initially bare Si0.5Ge0.5(100), with buckled dimers (p(2×2)), after adsorbing 4.9 F per nm² (1.23 nm² cell) was studied in HSE06//r²SCAN+rVV10 (remark: a rebuilt layer, which a real surface needn't reach; one random arrangement of the alloy; r2SCAN+rVV10 missed its lab check on level shifts), where its valence band maximum of the slab's upper half relative to vacuum equals -6.06 eV and its E_CBM − E_vac for the slab's top half equals -5.30 eV.
CH3O* → HCHO* + H* on Al/Rh-terminated RhAl(110) was studied in optB88-vdW//rev-vdW-DF2 (remark: the same calculation in rev-vdW-DF2 missed its lab check), where its energy barrier for the surface reaction from the adsorbed initial state equals 1.11 eV.
Within r2SCAN, Si substituting for Ni at the coincidence interface of Si-terminated NiSi2(111) with Ta-terminated WC-type TaN(0001) (most stable site, one antisite atom per 0.88 nm², matched at 7:12 surface cells, rotated by 10.9°, TaN strained by -1% and -1%) (remark: an idealized interface, with no sites tried inside the TaN) is found to have a d_min(Si-Si) from the antisite atom of 2.36 Å, a closest Si-Ta contact of the antisite atom of 2.62 Å, a Bader charge of the Si antisite of -0.31 e, a m_Hirshfeld(Si antisite) of 0.00 μ_B and a Voronoi cell volume of the Si antisite atom of 15.1 Å³.
gaseous SnClI3⁻ (doublet, anion of: chlorotriiodotin) was studied in ωB97X-D3(BJ), where its Hirshfeld partial charge on tin equals 0.24 e, its Hirshfeld partial charge on chlorine equals -0.31 e, its net charge on each I atom from Hirshfeld population analysis equals -0.31 e, its net Hirshfeld spin population at the Sn site equals 0.24, its net Hirshfeld spin population at the Cl site equals 0.04 and its Hirshfeld Nα − Nβ for each I atom equals 0.24.
An O atom (bonded to 3 Ga; 2.50 Å from the defect) at an O vacancy holding two H (charge 0; as two H on metals; the missing O was bonded to 1 In and 2 Ga; nearest metals Ga at 1.8 Å, In at 2.1 Å, Ga at 2.9 Å, Ga at 3.0 Å and Ga at 3.3 Å) in In-Ga-O in the amorphous phase (In:Ga at. ratio 1:1) was studied in HSE06 on r²SCAN geometries (remark: such values missed their lab check; a learned potential made the glass; includes a lasting rearrangement of the glass), where its ¹⁷O C_Q equals 4.84 MHz.
An O atom (neighbours Zn at 1.93 Å (which has 4 O), Zn at 1.97 Å (3 O), In at 2.18 Å (5 O), In at 2.34 Å (5 O); 2.77 Å from the defect) at an O vacancy (charge 0; the missing O was bonded to 2 In and 1 Zn; nearest metals Zn at 1.7 Å, In at 1.7 Å, In at 2.1 Å, In at 3.2 Å and In at 3.4 Å) in In-Zn-O in the amorphous phase (In:Zn at. ratio 1:1) was studied in r²SCAN with half a core hole (remark: such values missed their lab check; a learned potential made the glass), where its O K-edge onset energy relative to that of the same atom in the defect-free cell equals -0.39 eV and its defect-induced shift of the same atom's O K-edge absorption centroid equals -0.15 eV.
Within PBE0-D3(BJ), gaseous SiF4 is found to have a permanent electric dipole moment of 0.00 D, a highest occupied molecular orbital energy of -12.80 eV, a computed HOMO-LUMO gap (E_LUMO − E_HOMO) of 12.28 eV, a zero-point energy of 33.0 kJ/mol and an absolute entropy at 298 K and standard pressure of 284 J/(mol K).
the gas-phase dissociation SnF4(OMe2)⁻ (in loosely held pieces) → SnF3(OMe2) + F⁻ was studied in ωB97M-V//ωB97X-D3(BJ) (remark: not checked against measurements), where its dissociation energy at 0 K equals 3.23 eV.
Within r²SCAN+rVV10, the reaction Ni(Me2amd)2* + 2 H* (on O) → Ni vacancy holding 2 H + Ni(Me2amd)2(g) (Me2amd = N,N'-dimethylacetamidinate) at a top Ni atom (originally bonded to 5 O) on clean NiO(100) surface (1.38 nm² cell) (remark: not checked against measurements; crowded by its periodic images) is found to have a desorption energy of the volatile etch product of 3.49 eV.
SiH(CH3)3 adsorbed on Ir(111) precovered with 11.6 F per nm² (1.03 nm² cell) was studied in rev-vdW-DF2 (remark: an adsorbed state may be short-lived), where its Bader charge on the adsorbate (net) equals 0.56 e, its adsorption-induced work function change equals -1.75 eV and its highest unscaled harmonic adsorbate frequency ω_max equals 3071 1/cm.
Within LDA on r²SCAN geometries, the extrinsic stacking fault (ESF) on (0001) in OZn (space group P6_3mc, No. 186) is found to have a change in electron potential energy across the fault in the direction of the cation face of -0.219 eV.
Within optB88-vdW//rev-vdW-DF2, the elementary step H2* → 2H* on Rh(111) in the presence of 2.5 acac* per nm² (1.57 nm² cell, acac: acetylacetonate) (remark: the same calculation in rev-vdW-DF2 missed its lab check on clean surfaces' barriers; the clean surface's cell may differ in width) is found to have an ETS(covered) − ETS(clean), both relative to the gas phase of 0.14 eV.